r2SCAN+rVV10 run on BaAgAs₂ [#63] finished: cell volume per atom = 24.9 Å³/atom
HSE06 hybrid DFT run on LiSr₃OsO₆ [#167] finished: computed energy band gap = 2.76 eV
r2SCAN meta-GGA run on Sc6Ni5Pt [Cmmm] finished: absorption cross section per unit volume of a small sphere in water from 400 to 700 nm = 22 μm²/μm³, absorption cross section per unit volume of a small sphere in water from 700 to 1350 nm = 8.7 μm²/μm³
r2SCAN+rVV10 run on bismuth [#65] finished: bandwidth of hyperbolic dispersion = 0.00 eV, mean imaginary part of the interband dielectric function from 800 to 2500 nm = 47